Crystal	Space group	Theory	Remark	Energy of mixing from Cd4SSeTe2 and Mg4SSeTe2 in the Pmm2 structure [meV/atom]
Mg2Cd2SSeTe2	Pmm2	LAK	doubtful: it includes the strain energy of another functional's geometry	-0.075